First-principles data

The reaction F* + HfCl4 → Cl* + HfFCl3 on amorphous Al2O3 with 7.2 F per nm² (1.11 nm² cell, gas at 10 Pa) was studied in transition-state theory on ωB97M-V//r2SCAN+rVV10 (remark: r2SCAN+rVV10 missed its lab check on sticking probabilities; a higher saddle may lie on the way; a lower path may exist; includes a rearrangement of the surface; one patch of a glass that a learned potential made; other bonds change too; the saddle may be that of another motion; the slab has a lower form), where its log10 of the rate constant of the reaction from the adsorbed state in s⁻¹ (250 °C) equals 4.2 and its log10 of the forward rate per site in s⁻¹, ignoring the reverse reaction (250 °C) equals 3.9.

Within transition-state theory on rev-vdW-DF2//r2SCAN+rVV10, the reaction Ru(PhEt)(Et-chd) → Ru(PhEt)* + Et-chd (Ru(PhEt)(Et-chd) = (1-ethyl-1,4-cyclohexadiene)(ethylbenzene)ruthenium) on amorphous SiO2 with a surface F density of 4.1 nm⁻² (in-plane cell area 1.45 nm², pressure of the gas 10 Pa) (remark: this method missed its lab check on sticking probabilities; a higher saddle may lie on the way; a lower path may exist; a structure isn't fully relaxed; an unconfirmed saddle; an upper limit; crowded by its periodic images; one patch of a glass that a learned potential made; the slab has a lower form) is found to have a log10 of the net rate per site in s⁻¹, ignoring competing reactions (150 °C) of -29.8, a log10 of the net rate per site in s⁻¹, ignoring competing reactions (250 °C) of -23.1, a log10 of the net rate per site in s⁻¹, ignoring competing reactions (350 °C) of -18.5 and a log10 of the net rate per site in s⁻¹, ignoring competing reactions (450 °C) of -15.2.

Within optB88-vdW//r2SCAN+rVV10, the reaction Hf(NMe2)4 → Hf(NMe2)3* + NMe2* (Hf(NMe2)4 = tetrakis(dimethylamido)hafnium) at a full inhibitor layer of phenol (bound by phenol → C6H5O* + ½ H2; 2.5 per nm²) on bare Ru(0001) slab (1.57 nm² supercell) (remark: not checked against measurements; the inhibitors move aside, over an unknown barrier) is found to have a reaction energy (from the separated reactants to the adsorbed products) of -1.21 eV.

Within transition-state theory on r2SCAN+rVV10, the reaction O-H* + MoCl5 → O-MoCl4* + HCl at a full inhibitor layer of (dimethylamino)trimethylsilane (bound by SiMe3(NMe2) + H* → SiC3H9* + C2H7N; 3.4 per nm²), less one molecule per cell, on Si(100)-(2×1):OH,H (one pair per dimer, OH confined to one side of the dimer row) (in-plane cell area 1.18 nm², pressure of the gas 10 Pa) (remark: not checked against measurements; with estimated vibrations) is found to have a Arrhenius activation energy of desorption of the gaseous product (400 °C) of 0.17 eV, a log10 of the prefactor of desorption of the gaseous product in s⁻¹ (400 °C) of 14.4 and a log10 of the rate constant of desorption of the gaseous product in s⁻¹ (400 °C) of 13.1.

The reaction O-H* + MoO2Cl2 → O-MoO2Cl* + HCl at a full inhibitor layer of pyridine (bound by pyridine → C5H4N* + H*; 2.0 per nm²), less one molecule per cell, on Mo native oxide, modeled as a-MoO3 with 4.1 OH/nm² (in-plane cell area 1.46 nm², pressure of the gas 10 Pa) was studied in transition-state theory on rev-vdW-DF2//r2SCAN+rVV10 (remark: not checked against measurements; a lower path may exist; a structure isn't fully relaxed; from a constrained structure, not a true saddle; one patch of a glass that a learned potential made; the constraint may raise the top; with estimated vibrations), where its log10 of the reverse rate constant in s⁻¹ (400 °C) equals 4.3.

The reaction Ru(tmm)(CO)3 → Ru(tmm)(CO)2* + CO* (Ru(tmm)(CO)3 = tricarbonyl(trimethylenemethane)ruthenium) at a full inhibitor layer of benzotriazole (bound by benzotriazole → C6H4N3* + ½ H2; 4.7 per nm²) on bare Cu(111) slab (in-plane cell area 1.48 nm², pressure of the gas 10 Pa) was studied in transition-state theory on optB88-vdW//r2SCAN+rVV10 (remark: not checked against measurements; a surface atom is drawn up, over an unknown barrier; from a constrained structure, not a true saddle; with estimated vibrations), where its log10 of the rate constant of the reaction from the adsorbed state in s⁻¹ (250 °C) equals -13.6 and its log10 of the reaction probability per collision (250 °C) equals -26.9.

Within optB88-vdW//r2SCAN+rVV10, the reaction [C6H5O3P]H* + HfCl4 → [C6H5O3P]HfCl3* + HCl at a full inhibitor layer of phenylphosphonic acid (bound by PhPO3H2 + OH* → PC6H5O3* + H* + H2O; 3.3 per nm²), less one molecule per cell, on amorphous HfO2 with 6.7 OH per nm² (1.19 nm² cell) (remark: not checked against measurements; one patch of a glass that a learned potential made) is found to have a transition-state energy (relative to the separated reactants) of -0.89 eV, an activation barrier (from the adsorbed state) of 0.75 eV, a reaction energy (from the separated reactants to the adsorbed products) of -1.15 eV and a reaction energy (from the separated reactants to the separated products) of -0.80 eV.

Within transition-state theory on r2SCAN+rVV10, Mo(CO)6 adsorbed on clean (100) surface of TiC (1.21 nm² supercell) (remark: not checked against measurements) is found to have a Arrhenius activation energy of molecular desorption (250 °C) of 1.44 eV, a log10 of the prefactor of molecular desorption in s⁻¹ (250 °C) of 20.1, a log10 of the rate constant of molecular desorption in s⁻¹ (150 °C) of 2.9, a log10 of the rate constant of molecular desorption in s⁻¹ (250 °C) of 6.2, a log10 of the rate constant of molecular desorption in s⁻¹ (350 °C) of 8.4 and a log10 of the rate constant of molecular desorption in s⁻¹ (450 °C) of 10.0.

H2 adsorbed on Cu2O(100) bearing 5.6 bridging OH per nm², as a model of copper's native oxide, with the product of WF6 reacting at O-H* to give O-WF5* and HF (1.43 nm² supercell) was studied in r2SCAN+rVV10, where its change in the cell's dipole moment on adsorption (positive if its positive end points outward) equals -0.01 e Å, its zero-point correction to the adsorption energy equals 0.06 eV and its harmonic entropy of adsorption (250 °C, 1 bar) equals -76 J/(mol K).

Within rev-vdW-DF2//r2SCAN+rVV10, the reaction Mo(CO)6 → Mo(CO)5* + CO* at a full inhibitor layer of acetylacetone (enol) (bound by Hacac → C5H7O2* + ½ H2; 3.4 per nm²) on clean (100) surface of TiN (1.78 nm² supercell) (remark: not checked against measurements) is found to have a transition-state energy (relative to the separated reactants) of 1.44 eV, a shift of the transition-state energy by the inhibitor (inhibited less uninhibited surface, each at its best site) of 2.01 eV and a reaction energy (from the separated reactants to the adsorbed products) of 1.19 eV.

The reaction Ru(tmm)(CO)3 → Ru(tmm)(CO)2* + CO* (Ru(tmm)(CO)3 = tricarbonyl(trimethylenemethane)ruthenium) at a full inhibitor layer of butanal (bound by butanal → C4H7O* + ½ H2; 4.0 per nm²), less one molecule per cell, on bare W(110) slab (1.48 nm² supercell) was studied in optB88-vdW//r2SCAN+rVV10 (remark: not checked against measurements; the inhibitors move aside, over an unknown barrier; the top may be a constrained point on the way into the layer; the top may be too high), where its transition-state energy (relative to the separated reactants) equals 0.55 eV.

Within transition-state theory on rev-vdW-DF2//r2SCAN+rVV10, the reaction Ru(EtCp)(dmpd) → C14H19Ru* + H* (by C-H scission; Ru(EtCp)(dmpd) = (2,4-dimethylpentadienyl)(ethylcyclopentadienyl)ruthenium) on bare Mo(110) slab (in-plane cell area 1.12 nm², pressure of the gas 10 Pa) (remark: this method missed its lab check on sticking probabilities; a lower path may exist) is found to have a log10 of the reverse rate constant in s⁻¹ (250 °C) of 2.8 and a log10 of the reaction probability per collision (250 °C) of 0.0.

Within optB88-vdW//r2SCAN+rVV10, the reaction O-H* + MoCp2H2 → O-MoH(C5H5)2* + H2 (MoCp2H2 = bis(cyclopentadienyl)dihydridomolybdenum) on amorphous Ta2O5 with 4.7 OH/nm² (1.27 nm² supercell) (remark: r2SCAN+rVV10 missed its lab check on barriers; a lower path may exist; a structure isn't fully relaxed; one patch of a glass that a learned potential made; the slab has a lower form) is found to have an activation barrier (from the adsorbed state) of 1.35 eV and a transition-state energy (relative to the separated reactants) of -0.11 eV.

The reaction Ge-H* + SiCl4 → Ge-SiCl3* + HCl on Ge(100)-(2×1), with one H on each dimer atom (1.28 nm² cell) was studied in rev-vdW-DF2//r2SCAN+rVV10 (remark: r2SCAN+rVV10 missed its lab check on barriers), where its activation barrier (from the adsorbed state) equals 1.59 eV and its transition-state energy (relative to the separated reactants) equals 1.30 eV.

The reaction Mo(C6H6)(C6H6·H)* + H2 → MoH(C6H6)(C6H6·H)* + H* (with that H on an atom that held the fragment) on β-Si3N4(0001) with 6.0 OH and 6.0 NH per nm², carrying the product of O-H* + Mo(C6H6)2 → O-Mo(C6H6)(C6H6·H)* (1.50 nm² supercell) was studied in HSE06-D3(BJ)//r2SCAN+rVV10 (remark: not checked against measurements; a product has no bond to the surface, and might desorb; other bonds change too; the slab has a lower form), where its reaction energy (from the separated reactants to the adsorbed products) equals -0.61 eV.

The reaction MoO2(acac)2 → MoO2(acac)* + acac* (MoO2(acac)2 = bis(acetylacetonato)dioxomolybdenum) on hydroxylated m-ZrO2(-111) with 4.5 bridging OH/nm² (1.33 nm² supercell) was studied in rev-vdW-DF2//r2SCAN+rVV10 (remark: r2SCAN+rVV10 missed its lab check on barriers; a lower path may exist; the saddle may be that of another motion), where its transition-state energy (relative to the separated reactants) equals -0.86 eV.